When RbBrF2 in P6_3/mmc ((0001) in-plane biaxial strain of -2%) is calculated with SevenNet-0 (machine-learned potential) (remark: without LO-TO splitting), the top zone-centre optical mode is 434 cm⁻¹.

When Zr3Al3Si2C4 in P-3m1 is calculated with PBEsol, the N(E) within ~0.4 eV of E_F is 0.292 states/eV per atom.

We ran HISS on LaRh2Si2N in I4/mmm and found that its min. optical phonon freq. at Γ (imag. as negative) is 111.8 cm⁻¹.

When Rh2In3Sn in Fmm2 is calculated with PBEsol, the D_calc is 9.549 g/cm^3, the mean distance to the closest neighbouring atom is 2.762 Å, the a-axis length is 5.700 Å, the cell parameter along the b axis is 8.987 Å, the cell parameter along the c axis is 9.084 Å and the avg. distance from Sn to its 15 NNs is 3.220 Å.

We ran HSE06 on Ta2Nb3W in Cmmm and found that its formation energy is -0.01 eV per atom.

We ran PBEsol on layered antiperovskite Li7O2Br3 in I4/mmm and found that its static relative permittivity is 12.2.

We ran HSE06 on AuPd in Pmmn and found that its V/N is 16.2 A^3/atom.

We ran PBEsol on Ir3Si in P4/mmm and found that its min. optical phonon freq. at Γ (imag. as negative) is 59.49 cm⁻¹.

We ran MACE-MPA-0 (machine-learned potential) on TiPtCuZn in I-4m2 and found that its V/N is 14.5 A^3/atom.

When LaIn2BiTe4 in P2/m is calculated with SCAN, the theoretical E_g is 0.00 eV.

We ran WC on Ru5Ni in P-6m2 (at 10 GPa) and found that its theoretical E_g is 0.00 eV.

We ran HSE06 on CdZnGe2SbP3 in P1 (pressure: 8 GPa) and found that its theoretical min. direct gap is 1.406 eV.

We ran PBEsol on Heusler Co2FeSn (remark: without LO-TO splitting) and found that its top zone-centre optical mode is 237 cm⁻¹.

When Ti6N2O in P-31m is calculated with r2SCAN, the formation energy is -1.63 eV per atom.

When Na2CuAs in Cmcm (-1% axial strain in the [001] direction) is calculated with PBEsol (remark: without LO-TO splitting), the top zone-centre optical mode is 299 cm⁻¹.

We ran PBEsol on BiSbS2O2 in Cmcm and found that its ω_max(Γ) of the simulation cell is 510.9 cm⁻¹.

When GdSnN in P4/nmm (pressure: 0.5 GPa) is calculated with HSEsol, the N(E) within ~0.2 eV of E_F is 0.365 states/eV per atom, the DOS spin polarization near E_F is 34.94 % and the largest atomic spin magnetic moment is 6.917 μB.

When 2H-SiC in P63mc (+1% uniaxial strain along [11-20], other dimensions held) is calculated with r2SCAN, the energy relative to the unstrained structure is 1.658 meV per atom and the σ_uniaxial (tensile > 0) is 5.210 GPa.

When HgZn3SeS3 in Pmm2 is calculated with PBEsol, the formation energy is -0.62 eV per atom.

When Na2Li2Cl3Br in P4/mmm is calculated with PBEsol (remark: doubtful: the cell and its end members may not have kept one structure), the ΔE_mix vs. Pm-3m Li4Cl3Br and Pm-3m Na4Cl3Br is 30.39 meV per atom.

When Cd6Se3Te2S in P31m is calculated with PBEsol, the longitudinal sound velocity v_l (polycrystalline) is 3.491 km/s, the aggregate shear-wave velocity V_S is 1.619 km/s and the θ_D^el is 175.9 K.

When In4Bi in P-3m1 is calculated with HSE06 (remark: without LO-TO splitting), the top zone-centre optical mode is 106 cm⁻¹.

When RbInI2 in C2/c is calculated with PET-OMat-S (machine-learned potential), the V/N is 48.5 A^3/atom.

When Rb3RhH6 in Fm-3m (-2.4% axial strain in the [110] direction) is calculated with PBEsol, the energy relative to the unstrained structure is 1.043 meV per atom and the σ_uniaxial (tensile > 0) is -0.877 GPa.